When WNi2Pt (Pnma) is calculated with r²SCAN, the cell volume per atom is 12.8 Å3/atom.
When LuIrZn4 (F-43m) is calculated with r²SCAN, the cell volume per atom is 14.8 Å3/atom.
We ran r²SCAN on Ac3O4Br (Cmcm) and found that its cell volume per atom is 23.2 Å3/atom.
When BaTe3 (Pmma) is calculated with r2SCAN+rVV10, the cell volume per atom is 36.6 Å3/atom.
When Sn2SbSe3 (Immm) is calculated with r2SCAN+rVV10, the cell volume per atom is 26.6 Å3/atom.
We ran r2SCAN+rVV10 on GaInCa2Se5 (Cmc21) and found that its cell volume per atom is 24.4 Å3/atom.
When Ga9Ni2Ca3 (Immm) is calculated with r²SCAN, the cell volume per atom is 17.6 Å3/atom.
We ran r²SCAN on Os3NiY2 (R-3m) and found that its cell volume per atom is 17.2 Å3/atom.
When DyFe2Si2 (I4/mmm) is calculated with r²SCAN, the cell volume per atom is 15.5 Å3/atom.
We ran r2SCAN+rVV10 on RaAs3 (C2/m) and found that its cell volume per atom is 29.0 Å3/atom.
We ran r2SCAN+U on CeNiB2O6 (R-3) and found that its cell volume per atom is 10.6 Å3/atom.
When MgRhIrO6 (P-31c) is calculated with r²SCAN, the cell volume per atom is 10.2 Å3/atom.
We ran r²SCAN on MgCa (Pm-3m) and found that its cell volume per atom is 31.3 Å3/atom.
When Sn4IrNi3Sr2 (P-4m2) is calculated with r²SCAN, the cell volume per atom is 21.0 Å3/atom.
We ran r2SCAN+rVV10 on BiSm3K4S8 (R-3m) and found that its cell volume per atom is 26.7 Å3/atom.
We ran r²SCAN on AgIr2Sc4 (R-3m) and found that its cell volume per atom is 19.3 Å3/atom.
We ran r²SCAN on Zr2WMn3 (R-3m) and found that its cell volume per atom is 16.1 Å3/atom.
We ran r2SCAN+rVV10 on C15H24Cl2FeN24O8 (R3) and found that its cell volume per atom is 9.6 Å3/atom.
When RbTcBr5 (C2/c) is calculated with r2SCAN+rVV10, the cell volume per atom is 34.5 Å3/atom.
We ran r2SCAN+rVV10 on PtSeO3 (P21/m) and found that its cell volume per atom is 14.6 Å3/atom.
When Ga2ScSr (P4/mmm) is calculated with r²SCAN, the cell volume per atom is 23.3 Å3/atom.
When PuSrRb2Br8 (P2/m) is calculated with r2SCAN+rVV10, the cell volume per atom is 39.5 Å3/atom.
When K3LiSe2O6 (P-3m1) is calculated with r²SCAN, the cell volume per atom is 16.6 Å3/atom.
When BiHgMgLi (F-43m) is calculated with r²SCAN, the cell volume per atom is 22.9 Å3/atom.